Simulation summary

crystal & case & method & remark & dissociation energy D_0 [eV] \\
\hline
the gas-phase dissociation Ti(SiMe3)(OMe)3⁺ (rearranged) → Ti(OMe)3⁺ + SiMe3 & - & ωB97M-V//ωB97X-D3(BJ) & not checked against measurements & 3.53 \\
gas-phase dissociation Hf(NMe2)3(SMe)⁺ → Hf(NMe2)2(SMe) + NMe2⁺ (rearranged) & - & ωB97M-V//ωB97X-D3(BJ) & not checked against measurements & 2.74 \\
the gas-phase dissociation V(NtBu)Cl3⁺ → VCl3 + NtBu⁺ (rearranged) & - & ωB97M-V//ωB97X-D3(BJ) & not checked against measurements; the double hybrid and the other functionals disagree; the ion is at best metastable & -0.26 \\
gas-phase dissociation GaMe2(hmds)⁻ → GaMe2 + hmds⁻ & hmds: bis(trimethylsilyl)amido & ωB97M-V//ωB97X-D3(BJ) & not checked against measurements & 1.68 \\
the gas-phase dissociation Pd(MeCp)(allyl)⁻ (rearranged) → Pd(allyl) + MeCp⁻ & - & ωB97M-V//ωB97X-D3(BJ) & not checked against measurements & 1.88 \\
gas-phase dissociation YH(tBu)2⁺ (rearranged) → Y(tBu)2 + H⁺ & - & ωB97M-V//ωB97X-D3(BJ) & not checked against measurements & 10.12 \\
the gas-phase dissociation In(NH2)(NHtBu)2⁻ → In(NHtBu)2⁻ + NH2 & - & ωB97M-V//ωB97X-D3(BJ) & not checked against measurements & 1.73 \\
the gas-phase dissociation Cu(acac)(py)⁻ → Cu(acac)⁻ + pyridine & acac: acetylacetonato, py: pyridine & ωB97M-V//ωB97X-D3(BJ) & not checked against measurements & 1.39 \\
the gas-phase dissociation La(NMe2)3⁺ → La(NMe2)2 + NMe2⁺ (rearranged) & - & ωB97M-V//ωB97X-D3(BJ) & not checked against measurements & 2.70 \\
gas-phase dissociation CrCp(CO)(NO)⁺ → CrCp(CO)⁺ + NO & - & ωB97M-V//ωB97X-D3(BJ) & not checked against measurements; a ground state's spin is unsure; spin-contaminated & 1.29 \\
the gas-phase dissociation Co(MeCp)(chd)⁺ → Co(MeCp) + chd⁺ & chd: 1,3-cyclohexadiene & ωB97M-V//ωB97X-D3(BJ) & not checked against measurements; the double hybrid and the other functionals disagree & 4.11 \\
gas-phase dissociation of the weakly bound complex TiF$_{4}$(CO)⁻ into TiF$_{3}$(CO) and F⁻ & - & ωB97M-V//ωB97X-D3(BJ) & not checked against measurements & 3.83 \\